Computed values

According to ωB97M-V/SMD//B3LYP-D4, the aqueous etch step in which water breaks the Si-O bond of the Al-silicate cluster Si(OH)₃-OAl(OH)₂(H₂O) with the aid of H₃PO₄ (3 additional explicit H₂O, etchant at 1 mol L⁻¹, alternative pathway (associative) rather than the lowest found) (remark: this method missed its lab check; the metal has fewer neighbors than in many solids, so may react far more easily than its film; the metal may hold too few waters; forms with a further bridge, which can be much lower, were left out) has a ΔG‡ at 25 °C (maximum rise in G from the reactants or any prior minimum) of 77.8 kJ/mol.